Computed values

r²SCAN predicts that Ca₂Zn₃Ga₄Si [P4̄m2] has a unscreened plasma energy of free electrons of 5.03 eV, a least unscreened plasma energy over polarisations of 1.60 eV, a lowest plasmon of 13.46 eV, a sunlight absorbed by an opaque piece of 39 %, a daylight through a 10 nm film of 16 % and a width of hyperbolic range of 0.32 eV.